Computed values

r2SCAN gives a (11-20)-oriented Fe5Si surface (#164) a work function of 4.8 eV.